Simulation summary

When PdAuAgIn (F-43m, No. 216) is calculated with BLYP, the energy of formation is -0.2 eV per atom. We ran PBEsol on Ta3W2Mo (Cmmm, No. 65) and found that its density of states within about 0.4 eV of the Fermi level is 0.743 states/eV per atom.